Calculated properties

With r2SCAN meta-GGA, we obtain for CaTmMn2C2 (P-4m2) an atomic volume of 16.5 Å³ per atom.
With HSE06 hybrid DFT, we obtain for ordered Mg<sub>0.5</sub>Hg<sub>0.5</sub>Te (I-42d) a calculated minimum direct energy gap of 1.63 eV.
With r2SCAN+rVV10, we obtain for Au<sub>2</sub>RuTe<sub>3</sub> (Pca2<sub>1</sub>) an atomic volume of 22.2 Å³ per atom.
With r2SCAN+DMFT at 600 K with a fixed double counting, we obtain for Co<sub>15</sub>Ni<sub>2</sub>Pd (P-62m) (double counting: fixed, bands: r2scan, kelvin: 600) a percentage of magnetic-ion-derived states at the poorer edge of the DMFT gap E<sub>g</sub>, reported as 0 if E<sub>g</sub> is zero or set by a wide band of 0.00 %.
With r2SCAN meta-GGA, we obtain for Ba3Cr2MnRu3H18 (Cc) a formation energy per atom of -0.34 eV atom⁻¹.
Calculations on Co<sub>3</sub>NiPt<sub>4</sub> (P4/mmm) with r2SCAN meta-GGA yield a calculated density of 15.81 g/cm^3, a decomposition energy ΔE<sub>d</sub> (compound minus competing phases) of 1 meV per atom, a crystal binding energy relative to isolated atoms of 5.33 eV atom⁻¹ and a total density of states (TDOS) at E<sub>F</sub> of 0.93 per eV per atom.
With r2SCAN+rVV10, we obtain for Ni2Bi (Pmma) a formation energy per atom of 0.04 eV atom⁻¹.
With r2SCAN+rVV10, we obtain for YMgCl<sub>4</sub> (P-3m1) a calculated density of 2.98 g/cm^3, a decomposition energy ΔE<sub>d</sub> (compound minus competing phases) of 36 meV per atom and a crystal binding energy relative to isolated atoms of 4.20 eV atom⁻¹.